Crystal  Space group  Case  Functional  Remark  Result
Fe5Co7Pt2  C2/m  neutral Co-on-Fe antisite defect (CoFe) (next to 8 Co), 28-atom host supercell, chemical potentials taken from the elemental phases  HSE06  doubtful: it includes the strain energy of another functional's geometry  defect formation energy 0.4 eV
Au12Ag3Zn  P4/mmm  neutral vacant Au site (VAu) (site 1 of 5), 32-atom host supercell, chemical potentials taken from the elemental phases  LDA  doubtful: it includes the strain energy of another functional's geometry  defect formation energy 1.5 eV
NiSn  P6/mmm  (10-10)-oriented surface, thickness t = 10.6 Å  r²SCAN  -  work function 4.5 eV
MgAu6Ag  P-6m2  neutral vacant Au site (VAu) (site 2 of 2), 24-atom supercell  HSE06  -  density of states within about 0.4 eV of the Fermi energy 0.231 states/eV per atom
CaWO4  I41/a  Bi substituting for Ca, 1 in 8  LDA  -  computed max. energy gap near EF 3.665 eV; computed energy gap between occupied and unoccupied states 0.000 eV
TiVSn2S8  P2/m  atomically thin sheet, thickness of 2 layers  PBEsol+DMFT  -  largest long-lived d-shell local moment in the paramagnetic state 0.862 μ_B; maximum equal-time d-shell moment 1.867 μ_B; quasiparticle mass renormalisation 1.687
Pt2GeBi  Pbcm  (010)-oriented surface, thickness t = 10.9 Å  HSE06  doubtful: it includes the strain energy of another functional's geometry  γ_surf 0.7 J/m^2
Cd2BiSbO6  R3  -  HSE06  -  computed VBM–CBM gap 2.9 eV
CoTeBr  C2/m  atomically thin sheet, 1-layer  LDA  -  E_vac − E_CBM 4.6 eV
ScAuIn  P63/mmc  (10-10)-oriented surface, thickness t = 4.1 Å  SOGGA  doubtful: it includes the strain energy of another functional's geometry  γ_surf 1.5 J/m^2
Sc3Pd2Cu  P4/mmm  -  r²SCAN  -  atomic volume 18 A^3/atom
SrCaNb2O6  I-42m  -  r²SCAN  -  density of states within about 0.4 eV of the Fermi energy 0.287 states/eV per atom